DFT results

According to DFT-r2SCAN, a phosphorus dopant on an oxygen site (next to 3 Ni) in hexagonal Zn2Ni3O8 (P63mc, hexagonal) (1 in 16) (remark: doubtful: the moment doesn't fit the electron count, so bands are partly filled on this k-mesh) has a total spin magnetic moment of the cell of 6.463 μB and a largest local magnetic moment (spin contribution) of 0.863 μB.
According to DFT-PBE, a neutral palladium monovacancy in rhombohedral PdCo (R-3m, rhombohedral) (32-atom cell) has a density of electronic states g(E) within roughly 0.4 eV on either side of the Fermi level of 1.290 states/eV per atom, a spin polarisation near the Fermi level of -72.11 %, a total spin magnetic moment of the cell of 33.7 μB and a largest local magnetic moment (spin contribution) of 1.932 μB.
According to DFT-r2SCAN, a neutral arsenic monovacancy (site 5 of 5) in triclinic Ga6As5Sb (P1, triclinic) (24-atom cell, from the pure elements) has an E_f of 3.32 eV.
At the DFT-PBEsol level, A15 AuZr3 shows a unit cell dimension a of 5.449 Å. In the lab, it shows a = 5.482 Å (A15).
At the DFT-HSE06 level, a film with its surfaces parallel to the (001) planes of scandium mononitride (ScN) (about 11 Å thick) shows an E_vac − E_CBM of 3.03 eV.
At the DFT-PBEsol level, cubic HfNF (1 1 0) (F-43m, cubic) (12.7 Å film) shows an average nearest-neighbor distance of 2.152 Å, a height difference between the highest and lowest nuclei in the film of 11.71 Å and a minimum atomic pair distance r_min of 2.031 Å.
According to r2SCAN+D3(BJ), rhombohedral Zn2Cd3S3Se2 (11-20) (R3m, rhombohedral) (4.0 Å film) has an E_vac − E_CBM of 3.56 eV.
At the DFT-PBEsol level, tetragonal Pd2Hf (I4/mmm, tetragonal) (remark: doubtful: it includes the strain energy of another functional's geometry) shows an E_form of -0.80 eV atom⁻¹.
At the DFT-PBE level, tetragonal PbSn2Sr (P4/mmm, tetragonal) shows a maximum zone-centre phonon frequency ω_max of the modelled cell of 134.4 cm⁻¹.
According to RPBE, monoclinic AuCoSe4 (P21/c, monoclinic) has a density of electronic states g(E) within roughly 0.4 eV on either side of the Fermi level of 0.531 states/eV per atom.
At the PET-MAD-S 1.6 (machine-learned potential) level, Mg2Hg2STe3 (Pmm2) shows an E_form of -0.70 eV atom⁻¹.
At the DFT (LDA) level, a 2D sheet of trigonal palladium thiophosphate (Pd3P2S8) (P-3m1, trigonal) (1 layer) shows a cleavage energy Ecl of 0.48 J/m².
According to DFT-HSE06, a neutral vanadium monovacancy in hexagonal VAlC2 (P63mc, hexagonal) (32-atom cell) has a total spin magnetic moment of the cell of 1 μB and a largest local magnetic moment (spin contribution) of 0.144 μB.
According to PBE+D3(BJ), WMoS2Se2 (Cm) has a unit cell dimension a of 12.57 Å, a b-axis length of 3.219 Å, a c of 11.14 Å, a density ρ of 7.481 g/cm³, an average nearest-neighbor distance of 2.443 Å and an interaxial angle β in the conventional cell of 98.64 degrees.
At the DFT-PBE level, monoclinic SnZr2TiS8 (C2/m, monoclinic) shows a calculated E_gap of 0.00 eV.
At the DFT-PBE level, monoclinic ordered Ge0.875Si0.125 (C2/m, monoclinic) shows an E_form of 0.02 eV atom⁻¹.